Calculated properties

bare TiN(100) compared with a-Si₃N₄ terminated by 4.3 NH₂ and 4.3 NH groups per nm², initial uptake of (2,4-dimethylpentadienyl)(ethylcyclopentadienyl)ruthenium after the inhibitor butanal (100 Pa; a layer with a one-molecule gap in each cell wherever it stays), under 10 Pa of precursor by transition-state theory on r2SCAN+rVV10 (no better than guessing on published processes) (remark: this method missed its lab check on sticking probabilities; first steps on ideal surfaces, not a film's selectivity; one patch of a glass that a learned potential made; the limits are for a further step that takes 1 s or no time; the slab has a lower form; this approach missed its lab check on selectivity; uptake on Si3N4 may be too low; uptake on TiN(100) may be too low) -> lower limit of log10 of the uptake rate on TiN(100) over that on Si3N4 (150 °C) -45.3, upper limit of log10 of the uptake rate on TiN(100) over that on Si3N4 (150 °C) -37.6